Relaxed structures from a DFT study of these cases:
- a 2-atom Zn cluster on bare C54-TiSi2(001)
- a single Zn adatom on bare C54-TiSi2(001)
- a 3-atom Zn cluster on bare C54-TiSi2(001)

They can include metastable forms and reference structures, such as a clean host or a free molecule. Learned potentials proposed many of the starting structures, and made any amorphous part.

A slab (Si64Ti32Zn3), relaxed in RPBE with the first 48 atoms held:
99
Lattice="12.5473 0 0 -1.763 12.492 0 0 0 25" pbc="T T F"
Si 4.962 0.254 2
Ti 2.242 0.781 2
Si 12.07 1.307 2
Si 9.447 1.816 2
Ti 6.727 2.342 2
Si 4.008 2.869 2
Si 1.384 3.377 2
Ti 11.212 3.904 2
Si 8.493 4.43 2
Si 5.869 4.938 2
Ti 3.15 5.465 2
Si 0.43 5.992 2
Si 10.354 6.5 2
Ti 7.634 7.027 2
Si 4.915 7.553 2
Si 2.292 8.062 2
Ti -0.428 8.588 2
Si 9.4 9.115 2
Si 6.776 9.623 2
Ti 4.057 10.15 2
Si 1.338 10.676 2
Si -1.286 11.184 2
Ti 8.542 11.711 2
Si 5.822 12.238 2
Ti 0 0 4.127
Si 9.828 0.527 4.127
Si 7.204 1.035 4.127
Ti 4.485 1.562 4.127
Si 1.765 2.088 4.127
Si 11.689 2.596 4.127
Ti 8.97 3.123 4.127
Si 6.25 3.65 4.127
Si 3.627 4.158 4.127
Ti 0.907 4.684 4.127
Si 10.735 5.211 4.127
Si 8.111 5.719 4.127
Ti 5.392 6.246 4.127
Si 2.673 6.773 4.127
Si 0.049 7.281 4.127
Ti 9.877 7.807 4.127
Si 7.158 8.334 4.127
Si 4.534 8.842 4.127
Ti 1.814 9.369 4.127
Si -0.905 9.896 4.127
Si 9.019 10.404 4.127
Ti 6.299 10.93 4.127
Si 3.58 11.457 4.127
Si 0.956 11.965 4.127
Si 6.234 7.424 6.223
Si 10.017 11.407 6.24
Si 7.125 12.034 6.25
Si 3.537 0.583 6.339
Si 0.897 1.074 6.284
Si 8.004 2.156 6.307
Si 5.411 2.587 6.305
Ti 2.702 3.124 6.275
Si -0.049 3.668 6.295
Si 9.851 4.174 6.31
Si 4.404 5.161 6.263
Si 1.837 5.668 6.277
Si 8.884 6.806 6.347
Ti 3.574 7.804 6.305
Si 10.897 8.869 6.265
Ti 8.133 9.399 6.349
Si 5.335 9.829 6.331
Ti 0.08 10.93 6.333
Ti 10.744 1.52 6.384
Ti 7.116 4.784 6.428
Ti 11.629 6.281 6.411
Si 0.895 8.28 6.366
Si 2.825 10.382 6.376
Ti 4.511 12.471 6.38
Si 8.607 11.613 8.148
Si 5.079 6.408 8.237
Si 1.356 0.019 8.402
Ti 1.715 6.878 8.425
Si 9.933 7.972 8.371
Ti 8.415 0.8 8.467
Si 5.679 1.419 8.516
Si 3.055 1.856 8.514
Ti 0.351 2.324 8.455
Si 10.18 2.97 8.453
Si 7.589 3.253 8.5
Ti 4.821 3.869 8.466
Si -0.283 4.806 8.463
Ti 9.482 5.461 8.513
Ti 7.408 7.591 8.452
Ti 10.828 10.344 8.492
Ti 2.086 11.678 8.463
Si 2.966 9.224 8.578
Si 0.591 9.268 8.647
Zn 6.478 10.354 8.591
Si 2.186 4.158 8.664
Si 4.543 11.754 9.092
Si -0.695 6.954 9.319
Si 6.943 5.278 9.408
Si 10.882 1.003 9.519
Zn 5.04 8.492 9.669
Zn 8.597 9.607 10.005

A slab (Si64Ti32Zn3), relaxed in PBEsol with the first 48 atoms held:
99
Lattice="12.5473 0 0 -1.763 12.492 0 0 0 25" pbc="T T F"
Si 4.962 0.254 2
Ti 2.242 0.781 2
Si 12.07 1.307 2
Si 9.447 1.816 2
Ti 6.727 2.342 2
Si 4.008 2.869 2
Si 1.384 3.377 2
Ti 11.212 3.904 2
Si 8.493 4.43 2
Si 5.869 4.938 2
Ti 3.15 5.465 2
Si 0.43 5.992 2
Si 10.354 6.5 2
Ti 7.634 7.027 2
Si 4.915 7.553 2
Si 2.292 8.062 2
Ti -0.428 8.588 2
Si 9.4 9.115 2
Si 6.776 9.623 2
Ti 4.057 10.15 2
Si 1.338 10.676 2
Si -1.286 11.184 2
Ti 8.542 11.711 2
Si 5.822 12.238 2
Ti 0 0 4.127
Si 9.828 0.527 4.127
Si 7.204 1.035 4.127
Ti 4.485 1.562 4.127
Si 1.765 2.088 4.127
Si 11.689 2.596 4.127
Ti 8.97 3.123 4.127
Si 6.25 3.65 4.127
Si 3.627 4.158 4.127
Ti 0.907 4.684 4.127
Si 10.735 5.211 4.127
Si 8.111 5.719 4.127
Ti 5.392 6.246 4.127
Si 2.673 6.773 4.127
Si 0.049 7.281 4.127
Ti 9.877 7.807 4.127
Si 7.158 8.334 4.127
Si 4.534 8.842 4.127
Ti 1.814 9.369 4.127
Si -0.905 9.896 4.127
Si 9.019 10.404 4.127
Ti 6.299 10.93 4.127
Si 3.58 11.457 4.127
Si 0.956 11.965 4.127
Si 0.879 1.089 6.239
Ti 2.707 3.121 6.228
Si -0.044 3.669 6.246
Si 4.403 5.151 6.23
Si 6.242 7.405 6.172
Si 10.893 8.868 6.234
Si 10.023 11.41 6.196
Si 7.11 12.035 6.207
Si 3.539 0.58 6.289
Ti 10.741 1.527 6.342
Si 8.021 2.145 6.26
Si 5.41 2.583 6.262
Si 9.848 4.178 6.265
Si 1.849 5.66 6.264
Si 8.889 6.804 6.305
Ti 3.579 7.804 6.28
Si 0.915 8.278 6.302
Ti 8.141 9.389 6.314
Si 5.344 9.825 6.317
Si 2.804 10.397 6.301
Ti 0.067 10.935 6.299
Ti 4.509 12.476 6.318
Ti 7.12 4.776 6.39
Ti 11.633 6.279 6.361
Si 8.586 11.589 8.071
Si 5.128 6.328 8.173
Si 1.354 0.039 8.327
Si 9.892 7.997 8.318
Ti 8.436 0.793 8.38
Si 5.685 1.39 8.438
Si 3.063 1.858 8.421
Ti 0.391 2.358 8.369
Si 10.186 2.989 8.38
Si 7.583 3.214 8.421
Ti 4.853 3.831 8.4
Si -0.279 4.806 8.392
Ti 9.504 5.474 8.425
Ti 1.64 6.918 8.356
Ti 7.405 7.569 8.359
Si 2.868 9.254 8.438
Ti 10.82 10.367 8.388
Ti 2.084 11.695 8.37
Si 2.22 4.249 8.492
Si 0.521 9.272 8.543
Zn 6.503 10.354 8.539
Si 4.551 11.702 8.898
Si -0.74 6.95 9.165
Zn 4.992 8.519 9.186
Si 10.967 1.002 9.296
Si 6.993 5.256 9.275
Zn 8.597 9.618 9.678
